Calculated properties

Crystal  Symmetry  Case  Functional  Remark  Result
initially bare Al(111), after adsorbing 4.8 N per nm²  -  0.83 nm² cell  r2SCAN+rVV10  a rebuilt layer, which a real surface needn't reach  average backbond length to Al before the modification for surface Al bound to 1 of the added N (intact backbonds only) 2.833 Å; mean bond distance from surface Al carrying 1 added N to its back-bonded Al neighbors, intact bonds, after modification 2.868 Å
Sn_Ga + F near the interface of amorphous Al2O3 on amorphous InGaZnO4  -  0.6 Å into the amorphous InGaZnO4 from interface 1  HISS  one site in one model; shallow levels aren't counted; includes a wider rearrangement of the stack  stable charge state at the VBM of amorphous InGaZnO4 2 e; stable charge state with the Fermi level at the conduction band minimum of a-InGaZnO4 0.00 e
bare Ru(0001)  -  reaction Ru(chd)(CO)3 → Ru(chd)(CO)3* (between the inhibitors; Ru(chd)(CO)3 = tricarbonyl(1,3-cyclohexadiene)ruthenium) at a full inhibitor layer of bis(dimethylamino)dimethylsilane (bound by SiMe2(NMe2)2 → SiC6H17N2* + ½ H2; 1.9 per nm²), 1.57 nm² cell  r2SCAN+rVV10  not checked against measurements; the inhibitors move aside, over an unknown barrier  adsorbed-product state energy with respect to the isolated reactants -1.96 eV
clean β-Si3N4(0001) slab  -  surface Si atom (bonded to 3 N, and to Br of the adsorbate; 0.2 Å below the adsorbate-free surface's top heavy atom) beside reacted HBr (split into Br (on Si) and H (on N)), coverage 0.67 per nm²  PBEsol ΔSCF on r2SCAN+rVV10 geometries  its lab check passed, but had no case like this; the surface is metastable, as it has a lower form; other products may be lower  Si 2p3/2 core ionization energy (relative to the vacuum level of the surface with no adsorbate, calibrated using one experimental peak) 107.48 eV; XPS chemical shift of Si 2p3/2 from the substrate component 0.75 eV
W at the Σ11 (113)[1-10] symmetric tilt grain boundary in fcc Cu  -  1.18 solute atoms per nm²  RPBE  the same calculation in r2SCAN missed its lab check  solute segregation energy from its most stable site in bulk Cu to the most favourable segregation site (negative for exothermic segregation) -0.12 eV
gas-phase dissociative electron attachment e⁻ + Ge(SMe)4 → Ge(SMe)3⁻ + SMe  -  -  ωB97M-V//ωB97X-D3(BJ)  not checked against measurements  thermochemical threshold E_th(0 K) 0.42 eV
gas-phase dissociative electron attachment e⁻ + AlH2(NEt2) → AlH2⁻ + NEt2  -  -  B2GP-PLYP-D3(BJ)//ωB97X-D3(BJ)  not checked against measurements  thermochemical threshold E_th(0 K) 3.10 eV
NH2/Rh(111) with 1.3 acac nm⁻² preadsorbed  -  1.57 nm² cell, acac: acetylacetonate  optB88-vdW//rev-vdW-DF2  the same calculation in rev-vdW-DF2 missed its lab check on clean surfaces; the clean surface's cell may differ in width  coverage-induced change in adsorption energy from the clean surface (positive if weaker) -0.03 eV
gas-phase dissociation AlMe(NMe2)2⁺ → AlMe(NMe2)⁺ + NMe2  -  -  ωB97M-V//ωB97X-D3(BJ)  not checked against measurements  energy change on dissociation at 0 K 2.58 eV
RuAl (ruthenium aluminide)  Pm-3m  freestanding [100]-oriented nanowire, 0.48 nm in diameter,, 4 atoms per repeat, as Al2Ru2  PBEsol on rescaled r2SCAN geometries  -  Fermi-level DOS per atom 0.822 states/(eV atom)
CHCHCHCHCH* → CHCHCCHCH* + H* on Mo(110)  -  -  r2SCAN+rVV10//rev-vdW-DF2  the same calculation in rev-vdW-DF2 missed its lab check  E_a from the adsorbed reactant 0.40 eV
the gas-phase silylation TaF5 + Si2H6 → Ta(SiH3)F4 + SiH3F  -  -  ωB97X-D3(BJ)  -  interatomic distance R(Ta-Si) of the newly created bond in the first product 2.62 Å; BO_Mayer(Ta–Si) of the new bond in product 1 0.99; charge on Ta in the first product from Hirshfeld population analysis 0.83 e; distance between the newly bonded Si and F atoms in the second product 1.61 Å; Mayer's bond order for the new silicon-fluorine bond in the second-listed product 1.06; Hirshfeld charge of the silicon atom in the second product 0.43 e
dissociative (e,2e) reaction of gas-phase MgBr(NH2) leading to neutral Mg(NH2) and the Br⁺ ion  -  -  CCSD(T)//ωB97X-D3(BJ)  not checked against measurements  thermochemical threshold E_th(0 K) 15.91 eV
antipolar orthorhombic (Pbca) ZrO2 with Sr on 3.12% of the cation sites and compensating vacancies on 1.56% of the O sites  -  clamped to the polar phase's (111) plane at -1% biaxial strain, in its own lowest orientation, one quasi-random Zr31SrO63 cell  DFT-PBEsol  not checked against measurements  shortest edge length of the pseudo-cubic unit cell 5.021 Å; intermediate pseudocubic lattice constant 5.082 Å; largest pseudocubic lattice parameter 5.243 Å
otherwise clean Si(001)-2×1, with one Ga atom in the nearest like top site that isn't bonded to the site  -  reaction H* + H* → H2(g) (recombinative desorption) at neighbouring atoms of two dimers in one row (Si-H and Si-H), 2.36 nm² cell  HSE06-D3(BJ)//r2SCAN+rVV10  not checked against measurements; a bare dimer is flat rather than buckled in some state; includes a rearrangement after desorption  desorption energy E_des (gaseous product) -0.23 eV
wurtzite Al0.83Sc0.17N with 2.08% Gd on the cation sublattice  -  stress-free, one quasi-random Al39Sc8GdN48 cell, single domain  DFT (LDA)  not checked against measurements  33 component of the piezoelectric stress tensor e 2.12 C m⁻²; 31 component of the piezoelectric stress tensor e -0.73 C m⁻²; 15 component of the piezoelectric stress tensor e -0.35 C m⁻²; e31,f piezoelectric coefficient of a substrate-clamped film -1.78 C m⁻²